Computed values

With PBEsol, we obtain for Y_Nb× (site 1 of 2) in LaNb2O8Y in C2 (24-atom supercell, elemental reference states) a defect formation energy of 3.6 eV.
Calculations on a neutral N vacancy (next to 3 Si and 1 Sn) in SnGeSi4N8 in R3m (28-atom cell, from the pure elements) with PET-OMat-S (machine-learned potential) yield a defect formation energy of 2.4 eV.
Calculations on Se_S× in SSeW in P-6m2 (24-atom supercell, elemental reference states) with rev-vdW-DF2 yield a defect formation energy of 0.6 eV.
Calculations on Ge_i× in ordered Ge1.5Si1.5N4 in P31c (28-atom supercell, elemental reference states) with r2SCAN yield a defect formation energy of 4.9 eV.
Calculations on Va_Se× (site 4 of 7) in BGSe (BaGa4Se7) in Pc (24-atom supercell, elemental reference states) with PBEsol+D3 (remark: doubtful: it includes the strain energy of another functional's geometry) yield a defect formation energy of 2.9 eV.
Calculations on Ga_Hf× (13-fold site) in FeGa2Hf6 in P-62m (27-atom supercell, elemental reference states) with LDA (remark: doubtful: it includes the strain energy of another functional's geometry) yield a defect formation energy of 0.6 eV.
Calculations on a neutral Li interstitial in Pb6SiO8 in P63mc (30-atom cell, from the pure elements) with rVV10 (remark: doubtful: it includes the strain energy of another functional's geometry) yield a defect formation energy of -1.7 eV.
Calculations on Va_Zr× in ordered Hf0.25Zr0.5Ti0.25O2 in I-42m (24-atom supercell, elemental reference states) with r2SCAN yield a defect formation energy of 17.6 eV.
Calculations on Mn_Cr× in B2CrMn in Amm2 (24-atom supercell, elemental reference states) with PET-OMat-S (machine-learned potential) yield a defect formation energy of 0.0 eV.
Calculations on Va_Ti× in ordered Hf0.5Ti0.5Si in Pmc21 (32-atom supercell, elemental reference states) with PET-OMat-S (machine-learned potential) yield a defect formation energy of 3.2 eV.
With PET-OMAD-S (machine-learned potential), we obtain for a neutral N vacancy in In4P3N in P-43m (32-atom cell, from the pure elements) a defect formation energy of 1.0 eV.
With optB88-vdW, we obtain for Va_W× (site 2 of 2) in MoS8TaW2 in P3m1 (36-atom supercell, elemental reference states) (remark: doubtful: it includes the strain energy of another functional's geometry) a defect formation energy of 5.7 eV.
Calculations on Va_Se× (site 1 of 4) in Se8Sn3Ti in P-3m1 (36-atom supercell, elemental reference states) with PET-OMAD-S (machine-learned potential) (remark: doubtful: it includes the strain energy of another functional's geometry) yield a defect formation energy of 1.1 eV.
Calculations on N_i× in ordered Hf0.5Ti0.5MoSi2 in Pm (32-atom supercell, elemental reference states) with PBEsol yield a defect formation energy of 0.2 eV.
With MACE-MPA-0 (machine-learned potential), we obtain for Va_Sr× in O6SnSr2Ti in C2/m (30-atom supercell, elemental reference states) a defect formation energy of 8.3 eV.
Calculations on Mn_Ir× in IrMn3 in P63/mmc (24-atom simulation cell, Ir-rich chemical potentials) with LDA (remark: doubtful: the run may have ended in a false, metastable or unconverged electronic or spin state) yield a defect formation energy of 1.3 eV.
With LDA, we obtain for Ge_Si× (site 2 of 3) in ordered Ge0.125Si0.875 in R3 (32-atom simulation cell, Ge-rich chemical potentials) (remark: doubtful: it includes the strain energy of another functional's geometry) a defect formation energy of 0.2 eV.
With MACE-MPA-0 (machine-learned potential), we obtain for a neutral Ga-on-Al antisite in GaAlO3 in R3c (40-atom cell, from the pure elements) a defect formation energy of 3.0 eV.
Calculations on Va_N× (site 3 of 6) in ordered In0.5Ga0.5N in P3m1 (36-atom supercell, elemental reference states) with LDA (remark: doubtful: it includes the strain energy of another functional's geometry) yield a defect formation energy of 3.7 eV.
Calculations on Li_i× in ordered PbS0.5Se0.5 in R-3m (28-atom supercell, elemental reference states) with PET-OMat-S (machine-learned potential) yield a defect formation energy of -0.6 eV.
Calculations on Va_As× in AsBeLi in P4/nmm (48-atom supercell, elemental reference states) with r2SCAN (remark: doubtful: it includes the strain energy of another functional's geometry) yield a defect formation energy of 3.9 eV.
Calculations on a neutral Sb-on-Ge antisite in a sheet of Ge2Sb2Se5 (36-atom cell, from the pure elements) with r2SCAN yield a defect formation energy of 0.6 eV.
Calculations on a neutral Se vacancy in Ga4SeS3 in P3m1 (under -2.4% of biaxial strain in the (0001) plane, 32-atom cell, from the pure elements) with PBE+D3(BJ) yield a defect formation energy of 2.0 eV.
Calculations on Ga_Al× (site 2 of 2) in ordered In0.5Ga0.5AlO3 in R3 (40-atom supercell, elemental reference states) with PBEsol yield a defect formation energy of 2.8 eV.